Computed values

crystal, symmetry, system, theory, remark, result
gaseous [AlH2(NH2)]2, -, -, PBE0-D3(BJ), -, Al-H distance (centre to ligand) 1.590 Å; Al-N distance (centre to ligand) 1.956 Å; intrinsic atomic orbital charge on the central Al 0.82 e; Bader charge on the central Al 2.34 e; distance between the two central atoms 2.816 Å
cubic Ta (tantalum), Im3̄m, chlorine displaced off-center from the tantalum lattice site, r2SCAN, not checked against measurements, formation energy relative to that of Cl's most stable site 0.16 eV